Computed values

| crystal | symmetry | system | theory | result |
|---|---|---|---|---|
| In$_{2}$GaAsSb$_{2}$ | P$\bar{4}$m2, No. 115 | neutral antisite indium on the gallium sublattice, periodic cell with 24 atoms | r²SCAN | mean radial displacement of the defect's first coordination shell (positive outward) 0.122 Å; maximum change in position of a host atom 0.133 Å |
| TiTaW$_{2}$ | P$\bar{3}$m1, No. 164 | - | r²SCAN | electronic density of states near the Fermi level (within about 0.4 eV) 0.982 states/eV per atom |
| BaIrGa$_{6}$ | P4/mmm, No. 123 | neutral antisite gallium on the iridium sublattice, 32-atom supercell, referenced to the pure elements | PBEsol | defect formation energy 0.9 eV |
| barium cuprate (BaCuO$_{2}$) | P3$_{1}$21, No. 152 | (10$\bar{1}$0)-oriented surface, 6.5 Å slab | HSE06 | CBM depth below vacuum 1.9 eV |